Simulation summary

When K2NiF4-type Ba2ZrO4 is calculated with hybrid DFT (HSE06), the calculated largest Eg near the Fermi energy is 4.607 eV and the calculated energy gap between occupied and unoccupied states is 4.607 eV.
We ran DFT-PBEsol on Ti3Ru3Ni2Al2 in Amm2 and found that its enthalpy of formation is -0.66 eV/atom.
We ran SevenNet-l3i5 (machine-learned potential) on tetragonal Ti4Fe5Al(1 1 0) surface in #123 (4.1 Å thick film) and found that its surface energy σ is 1.91 J m⁻².
When Mg substituting for Bi (site 1 of 2) in rhombohedral BaBiO3 in R-3 (12.5% Mg) is calculated with DFT-PBEsol, the average DOS within approximately ±0.4 eV of the Fermi level is 0.089 states/eV per atom.
When iron incorporated on the gallium sublattice (site 1 of 2) in triclinic GaAl2N2As in #1 (substituted fraction x = 1/8) is calculated with hybrid DFT (HSE06), the average DOS within approximately ±0.4 eV of the Fermi level is 0.043 states/eV per atom, the spin polarisation near the Fermi level is 6.55 %, the total spin magnetic moment of the cell is 3.586 μ_B and the largest on-site spin moment is 3.434 μ_B.
When the (001) surface of Tl2HgBr4 in C2/m (7.4 Å film) is calculated with hybrid DFT (HSE06), the ionisation energy is 6.38 eV.
When a (110) film of Hf5RuRh4 (about 9 Å thick, with Co for the outermost Rh) is calculated with DFT-PBEsol, the work function is 4.01 eV.
When hexagonal Ba4GaGe7 in #187 is calculated with vdW-DF-C09, the average DOS within approximately ±0.4 eV of the Fermi level is 0.534 states/eV per atom.